First-principles data

The (101) face of ThCr2Si2-type Co₂BaAs₂ [I4/mmm, No. 139] (slab thickness = 7.6 Å) was studied in DFT (LDA), where its work function equals 3.6 eV.
Within DFT (PBEsol), Au4Ag [P-1] is found to have a lattice constant a of 2.882 Å, a lattice constant b of 4.973 Å, a lattice constant c of 6.449 Å, a density of 17.59 g/cm³, a mean distance to the nearest neighbour of 2.861 Å and a mean distance from Au to its 12 nearest neighbours of 2.881 Å.
Within DFT (PBEsol), the (001) face of PdSi [P2₁3, No. 198] (slab thickness = 7.3 Å) (remark: doubtful: it includes the strain energy of another functional's geometry) is found to have a surface energy of 0.8 J/m².
Within PBE+D3(BJ), a sheet of Ga2SeS [P-3m1] (2 layers) is found to have a cleavage energy of 0.3 J/m².